First-principles data

[r²SCAN+rVV10] Cu1 Ni1 S6 (No. 18): calculated density = 3.85 g/cm3, energy above the lowest-energy combination of other phases = 59 meV per atom, cohesive energy (E_coh) = 3.63 eV per atom, density of states at the Fermi level = 0.52 per eV per atom